r2SCAN ΔSCF gives a C–O defect pair (C_Ge–O_i) in diamond-cubic Ge in Fd-3m, No. 227 (at the measured lattice, charge 0, atom: C with 4 Ge at 2.05 to 2.11 Å, part of the defect) (remark: such values missed their lab check; one k-point can split like atoms by about 0.3 eV) a C 1s BE shift referenced to the carbon-on-germanium defect with charge 0 of -0.22 eV, an initial-state term of ΔEB(C 1s) (reference: C on the Ge site, defect charge 0) of -0.28 eV and a final-state relaxation contribution to the C 1s BE shift (reference: C on the Ge sublattice at charge 0) of 0.06 eV.

r2SCAN gives interstitial Mg in Al3Ni2 in P-3m1, No. 164 a defect relaxation volume (180-site supercell) of 10.3 Å³, a shortest defect–Al distance of 2.59 Å and a Bader charge of the Mg defect atom of 1.58 e.

DD-PBE0 on HSE06 geometries predicts that a Mg atom occupying an In lattice site in bixbyite In2O3 (net charge 0, electron spin 1/2, host In site with 6 bonds to O averaging 2.19 Å, symmetry close to C2) (remark: a lower, rearranged state exists) has a summed spin population Σρ(In) of -0.02 electrons, a summed spin population Σρ(Mg) of -0.01 electrons and a summed spin population Σρ(O) of 1.03 electrons.

r2SCAN+rVV10//rev-vdW-DF2 gives (CH3)3CN* on the Mo/N-terminated β-Mo2N(001) surface (remark: the same calculation in rev-vdW-DF2 missed its lab check) a formation energy referenced to gas-phase CH4, NH3 and H2 of 1.72 eV.